Simulation summary

According to HSE06@PBE, Pb6S5Se(10-10) surface in P-3m1 (d_slab = 7.3 Å) has an ionization potential (IP) of 5.49 eV.
According to rSCAN, a neutral Te-on-Se antisite defect (Te_Se) in Li2Cu2SeTe in P4mm (24-atom host supercell, chemical potentials taken from the elemental phases) has a ΔE_f of 0.45 eV.
At the DFT (PBEsol) level, Al4AsP2Sb in Amm2 shows a directionally averaged hole effective mass (harmonic mean) of 0.260 m₀ and a ΔH_mix relative to Al4As3Sb (Amm2) and Al4P3Sb (Amm2) of 0.323 meV/atom.
According to DFT (PBEsol), a Mn substitutional on Mo (Mn_Mo) in WMoN2 in P3m1 (dopant: Mn, 11.1%) has an a-axis length of 2.909 Å, a unit-cell parameter c of 6.233 Å, a mean distance between the dopant and its 4 nearest neighbours of 1.887 Å and a ΔV_atom/V_atom of -0.844 %.
At the PBE0@PBE level, the (100) surface of LiSbF2Br2 in Pmn21 (3.9 Å film) shows an ionization potential (IP) of 7.85 eV.
According to DFT (PBE), TaNb3Al12 in Pmmm has an a-axis length of 3.852 Å, a lattice parameter b of 7.706 Å and a unit-cell parameter c of 8.616 Å.
At the EAM (force field) level, fcc Al(110) surface (d_slab = 9.9 Å) shows a surface formation energy of 1.04 J m-2. In the lab, Al (Fm-3m) shows a mean surface energy of 1.1 J/m² (300 K, approximate).
At the PET-MAD-S 1.6 (machine-learned potential) level, Sc2AlGaN4 in Cm shows a K_0 of 209 GPa.
According to DFT-LDA, Ta2NbSi9C12 in P31m has a density of states within about 0.4 eV of the Fermi energy of 0.295 states/eV per atom.
According to DFT (PBEsol), CsCl-type FeRh(110) surface (d_slab = 8.4 Å) has a surface formation energy of 2.26 J m-2.
According to DFT-LDA, a 2D slab of CdI2-type NiO2 (2L) (remark: doubtful) has a directionally averaged hole effective mass (harmonic mean) of 3.314 m₀.
According to DFT (PBEsol), the (001) surface of Mg4ZnO5 in Immm (14.9 Å film) has a mean distance to the closest neighbouring atom of 2.063 Å, a z_max − z_min of the slab's atomic positions of 13.34 Å and a shortest interatomic distance of 1.991 Å.